C13H16N4O4S (space group P-1, no. 2)
functional: r²SCAN+rVV10
electron effective mass along a direction 4° from [100]: 10 m_e

C6H14N2O9 (space group C2/c, no. 15)
functional: r²SCAN+rVV10
me*[010]: 2.0 m_e
me* at 8° from the (100) plane normal: 6.6 m_e
electron effective mass in a direction tilted 8 degrees from the c axis: 9.5 m_e

Cr2MoO8 (space group Cmm2)
functional: r²SCAN+U+rVV10
conduction-band effective mass along a: 0.57 m_e
effective electron mass in the c direction: 3.8 m_e

Cs2ZrCl8 (space group C2/m)
functional: r²SCAN+rVV10
me* at 15° from the (100) plane normal: 0.48 m_e

K2InPuCl8 (space group P2/m, no. 10)
functional: r²SCAN+rVV10
me*[010]: 28 m_e

NaWF5 (space group C2/c)
functional: r²SCAN+U
me*[010]: 20 m_e
conduction-band effective mass along a: 24 m_e

NaClF2 (space group R-3m, no. 166)
functional: r2SCAN meta-GGA
conduction-band effective mass parallel to the ab plane: 1.9 m_e
effective electron mass in the c direction: 0.54 m_e

CaICl2 (space group P-1)
functional: r²SCAN+rVV10
effective mass of electrons at an angle of 5° to the crystallographic b axis: 0.41 m_e
electron effective mass along a direction 6° from [100]: 5.8 m_e
electron effective mass at 2° from the normal to the ab plane: 19 m_e

CrSnMoO6 (space group P4_2nm, no. 102)
functional: r²SCAN+U
conduction-band effective mass parallel to the ab plane: 3.3 m_e
effective electron mass in the c direction: 21 m_e

Be2PH (space group Pm, no. 6)
functional: r2SCAN meta-GGA
me*[010]: 0.15 m_e
electron effective mass m* parallel to the reciprocal axis a*: 1.4 m_e
effective electron mass in the c direction: 2.0 m_e

C14H20CoN18S2 (space group P-1, no. 2)
functional: r²SCAN+rVV10
[1−11]-direction electron mass: 14 m_e

CaCdCl4 (space group P2/m, no. 10)
functional: r²SCAN+rVV10
electron effective mass along a direction 10° from [100]: 0.43 m_e
me*[010]: 0.44 m_e
electron effective mass at 10° from the normal to the ab plane: 0.73 m_e

LiGeBr3 (space group R3c)
functional: r²SCAN+rVV10
conduction-band effective mass parallel to the ab plane: 1.1 m_e
effective electron mass in the c direction: 0.82 m_e

C12H18Mn3N4O18 (space group P-1, no. 2)
functional: r²SCAN+U+rVV10
conduction-band effective mass at 17° from [1−1−1]: 4.0 m_e
conduction-band effective mass at 15° from [111]: 7.5 m_e
conduction-band effective mass at 14° from [01−1]: 28 m_e

KSn2VF8 (space group P-1, no. 2)
functional: r²SCAN+U+rVV10
electron effective mass along a direction 10° from [100]: 15 m_e

Cs2PbCo3F12 (space group P-1, no. 2)
functional: r²SCAN+U
conduction-band effective mass at 10° from [1−10]: 5.4 m_e
conduction-band effective mass at 10° from [110]: 16 m_e

Ba2OTe (space group P4/nmm)
functional: r²SCAN+rVV10
conduction-band effective mass parallel to the ab plane: 0.30 m_e
effective electron mass in the c direction: 0.99 m_e

RaBe2P2 (space group I4/mmm, no. 139)
functional: r2SCAN meta-GGA
conduction-band effective mass parallel to the ab plane: 0.37 m_e
effective electron mass in the c direction: 1.5 m_e

Rb3Ce2NdSe6 (space group C2/m, no. 12)
functional: r²SCAN+rVV10
electron effective mass along a direction 7° from [100]: 4.9 m_e
me*[010]: 5.0 m_e
electron effective mass at 7° from the normal to the ab plane: 5.5 m_e

NiPdF5 (space group P-1)
functional: r²SCAN+U
conduction-band effective mass at 8° from [11−1]: 3.9 m_e
conduction-band effective mass at 4° from [101]: 4.4 m_e
conduction-band effective mass at 12° from [1−10]: 15 m_e

Yb2CoRhO6 (space group C2/m, no. 12)
functional: r²SCAN+U
electron effective mass along a direction 12° from [100]: 33 m_e

Cs3Tl3VBr8 (space group R-3m)
functional: r²SCAN+U+rVV10
conduction-band effective mass parallel to the ab plane: 0.52 m_e
effective electron mass in the c direction: 0.91 m_e

Ni2InGeO6 (space group P1, no. 1)
functional: r²SCAN+U
electron effective mass in a direction tilted 6 degrees from the c axis: 2.1 m_e
electron effective mass along a direction 12° from [100]: 6.1 m_e
conduction-band effective mass 10° off the ac-plane normal: 30 m_e

C2H8ONI (space group P-1, no. 2)
functional: r²SCAN+rVV10
effective mass of electrons at an angle of 14° to the crystallographic b axis: 0.53 m_e
me* at 30° from the (100) plane normal: 0.57 m_e
electron effective mass at 16° from the normal to the ab plane: 1.1 m_e

Ru(NH3)2(NO)Cl3 (space group P2_1/c, no. 14)
functional: r²SCAN+rVV10
electron effective mass along a direction 2° from [100]: 6.4 m_e
me*[010]: 7.0 m_e
electron effective mass at 2° from the normal to the ab plane: 15 m_e

CuP4Se3I (space group Cmce, no. 64)
functional: r²SCAN+rVV10
effective electron mass in the c direction: 1.1 m_e
conduction-band effective mass along a: 1.2 m_e
me*[010]: 4.2 m_e

C6H6Cl2KNO3S (space group P2_1/c, no. 14)
functional: r²SCAN+rVV10
effective electron mass in the c direction: 2.0 m_e
me*[010]: 2.9 m_e

ZnHfO3 (space group R-3c, no. 167)
functional: r2SCAN meta-GGA
conduction-band effective mass parallel to the ab plane: 0.37 m_e
effective electron mass in the c direction: 0.57 m_e

CsIrHBr6 (space group P1, no. 1)
functional: r²SCAN+rVV10
me* at 4° from the (100) plane normal: 3.0 m_e
conduction-band effective mass at 4° from [011]: 19 m_e
conduction-band effective mass at 8° from [01−1]: 36 m_e

Zn3Mn2Ta4O16 (space group P1)
functional: r²SCAN+U
electron effective mass m* parallel to the reciprocal axis a*: 4.4 m_e

Cs2NaAl3F12 (space group R-3m)
functional: r2SCAN meta-GGA
conduction-band effective mass parallel to the ab plane: 0.50 m_e
effective electron mass in the c direction: 0.51 m_e

RbTlTiO3 (space group Cmcm, no. 63)
functional: r2SCAN meta-GGA
effective electron mass in the c direction: 1.4 m_e
conduction-band effective mass along a: 1.6 m_e
me*[010]: 12 m_e